First-principles data

crystal; system; theory; remark; result
single Ru adatom on W(110) with Mn in a quarter of its top layer; -; DFT-PBEsol; the added element's arrangement is assumed; "nearest-neighbor Mn distance at the lowest-energy site 2.26 Å; elevation above the unadsorbed surface's outermost atom at the energetically lowest site 1.54 Å; QTAIM (Bader) charge at the minimum-energy site -0.57 e; adatom spin moment magnitude (Hirshfeld) at the preferred adsorption site 0.02 μB"
amorphous In-Ga-Zn oxide (In:Ga:Zn = 2:1:1); "O atom (neighbours Zn at 1.98 Å (which has 5 O), In at 2.02 Å (5 O), In at 2.15 Å (6 O); 3.02 Å from the defect) at an O vacancy (charge 0; the missing O was bonded to 2 In and 1 Ga; nearest metals Ga at 1.6 Å, In at 1.9 Å, In at 2.6 Å, Zn at 2.7 Å and Zn at 2.9 Å)"; HSE06 ΔSCF on r2SCAN geometries; "not checked against measurements; a learned potential made the glass"; O 1s chemical shift in binding energy, referenced to the average of all O sites in the defect-free film -0.43 eV
an isolated pair of neutral Pd and Sn atoms; lowest electronic state found, head-on collision, by centre-of-mass energy; scalar-relativistic MP2; not checked against measurements; "classical turning point at 1 eV 1.877 Å; classical turning point at 3 eV 1.810 Å; classical turning point at 10 eV 1.665 Å; classical turning point at 30 eV 1.473 Å; classical turning point at 100 eV 1.218 Å; classical turning point at 300 eV 0.965 Å"
single Cu atom adsorbed on a pseudomorphic Rh bilayer on Ir(111); -; transition-state theory on RPBE with PBEsol's prefactor; "not checked against measurements; the added element's arrangement is assumed"; "hopping rate per path in the easiest direction at 25 °C 3.9e+10 s⁻¹; hopping rate per path in the easiest direction at 100 °C 8.7e+10 s⁻¹"